| Compound | Case | Theory | Remark | ⁷¹Ga quadrupole coupling constant (C_Q) [MHz] | EFG asymmetry parameter η |
|---|---|---|---|---|---|
| amorphous InGaZnO4 cooled from the melt at 270 K/ps | Ga atom (bonded to 4 O; 3.45 Å from the defect) at an O vacancy (charge 0; the missing O was bonded to 1 In, 1 Ga and 2 Zn; nearest metals In at 1.6 Å, Zn at 1.8 Å, Ga at 2.3 Å, Zn at 2.8 Å and Ga at 3.4 Å) | DFT-r2SCAN | such values missed their lab check; a learned potential made the glass | 13.7 | 0.46 |